DFT results

Q: What does DFT-PBEsol give for Ga_Zn in intermetallic Sr4Zn (space group I4/mmm, no. 139) (substituted fraction x = 1/5)?
A: The substitution energy E_sub is -0.52 eV.

Task: estimate the rev-vdW-DF2 result for a neutral H interstitial in TaIrCoAl (space group R3m) (32-atom cell) (remark: doubtful: the moment doesn't fit the electron count, so bands are partly filled on this k-mesh).
Answer: net spin magnetisation per cell 0.778 μB and largest local magnetic moment (spin contribution) 1.234 μB